First-principles data

According to DFT (PBEsol), Ba₂KO₆I [#225] has an atomic volume of 16 Å3/atom.
At the HSE06 hybrid DFT level, PdCrHf₂ [#225] shows an atomic volume of 17 Å3/atom.
According to OFR2, CuAlSTe [I212121] has an atomic volume of 22 Å3/atom.
At the r2SCAN meta-GGA level, AlIn₆As₆Sb [#160] shows an atomic volume of 29 Å3/atom.
According to TM, YInSc₂N₄ [#65] has an atomic volume of 13 Å3/atom.
At the r2SCAN meta-GGA level, PdNiSi4 [R-3m] shows an atomic volume of 15 Å3/atom.
At the DFT-LDA level, IrNaK₂F₆ [#225] shows an atomic volume of 14 Å3/atom.
At the HSE06 hybrid DFT level, GaCuNi [#38] shows an atomic volume of 14 Å3/atom.
According to DFT-LDA, Ga₂At₃ [#141] (+1.5% biaxial strain parallel to (110)) has an atomic volume of 35 Å3/atom.
According to HSE06 hybrid DFT, SnHgAg₂S₂TeSe [#8] has an atomic volume of 28 Å3/atom.
At the r2SCAN+SOC level, AgAuRhY [#47] shows an atomic volume of 18 Å3/atom.
According to DFT (PBEsol), Al₅As₄Sb [#119] (uniaxial [001] strain of +1%) has an atomic volume of 24 Å3/atom.
At the DFT (PBEsol) level, GaAlAu₄Mg₂Ca₂ [#21] (-4.5% biaxial strain parallel to (010)) shows an atomic volume of 20 Å3/atom.
According to vdW-DF3-opt1, BeMgSi₂P₄ [#82] has an atomic volume of 19 Å3/atom.
At the Tersoff (force field) level, Ge3Si [P3m1] (+1% biaxial strain in the (0001) plane) shows an atomic volume of 22 Å3/atom.
According to optPBE-vdW, COTe [#160] has an atomic volume of 29 Å3/atom.
At the r2SCAN+rVV10 level, PbCuSeTe [#38] shows an atomic volume of 25 Å3/atom.
According to vdW-DF3-opt1, Hf₂BiNaO₆ [#44] has an atomic volume of 13 Å3/atom.
At the r2SCAN+rVV10 level, HgSbO2F [P21/m] shows an atomic volume of 16 Å3/atom.
According to rigid-ion Morse (force field), lithium zirconate (Li₂ZrO₃) [#65] has an atomic volume of 11 Å3/atom.
According to PET-OMat-S+D3(BJ) (machine-learned potential), CuAu-ordered Ga2PAs [P-4m2] has an atomic volume of 22 Å3/atom.
At the PET-MAD-S 1.6 (machine-learned potential) level, AgSbSe [#62] shows an atomic volume of 29 Å3/atom.
According to PET-OMAD-S (machine-learned potential), SrRu2BGe2 [P4/mmm] has an atomic volume of 16 Å3/atom.
According to DFT (PBEsol), Rb2HgTe [Fm-3m] has an atomic volume of 38 Å3/atom.
According to r2SCAN meta-GGA, GaRh₂Mn [#225] (uniaxial [001] strain of +1.5%) has an atomic volume of 14 Å3/atom.
According to SOGGA, SnZnZrMg [#47] has an atomic volume of 19 Å3/atom.
According to DFT (PBEsol), IrNaTl₂F₆ [#225] has an atomic volume of 15 Å3/atom.
According to DFT (PBEsol), BiFeTe [#14] has an atomic volume of 21 Å3/atom.
According to r2SCAN meta-GGA, InW₂Si₃ [#99] has an atomic volume of 15 Å3/atom.
According to DFT (PBEsol), Ti₂NbHfN₄ [#139] has an atomic volume of 10 Å3/atom.
At the r2SCAN meta-GGA level, K3Ag3Bi2 [R-3m] shows an atomic volume of 32 Å3/atom.
At the DFT (PBEsol) level, In₂CuAg₃ [#6] shows an atomic volume of 17 Å3/atom.